Calculated properties

Q: What does r²SCAN+rVV10 give for monolayer MoSi2N4 on Ti(10-11)?
A: The unrelaxed work of separation W$_{sep}$ is 0.936 J/m², the interfacial separation d$_{int}$ is 2.21 angstrom, the work function Φ of the contact is 4.16 eV and the vacuum-level shift ΔE$_{vac}$ upon sheet adsorption is -0.735 eV.

Q: What does r²SCAN+rVV10 give for monolayer MoTe2 on Cu(111)?
A: The unrelaxed work of separation W$_{sep}$ is 1.06 J/m², the interfacial separation d$_{int}$ is 2.53 angstrom, the work function Φ of the contact is 4.77 eV and the vacuum-level shift ΔE$_{vac}$ upon sheet adsorption is -0.542 eV.

Q: What does r²SCAN+rVV10 give for single-layer PtS$_2$ on a Bi(0001) electrode?
A: The unrelaxed work of separation W$_{sep}$ is 0.324 J/m², the interfacial separation d$_{int}$ is 2.97 angstrom, the work function Φ of the contact is 4.23 eV and the vacuum-level shift ΔE$_{vac}$ upon sheet adsorption is 0.553 eV.

Task: estimate the r²SCAN+rVV10 result for single-layer Sb$_2$Te$_3$ on a NbSe$_2$ electrode.
Answer: unrelaxed work of separation W$_{sep}$ 0.314 J/m², interfacial separation d$_{int}$ 3.33 angstrom, work function Φ of the contact 5.79 eV and vacuum-level shift ΔE$_{vac}$ upon sheet adsorption -0.801 eV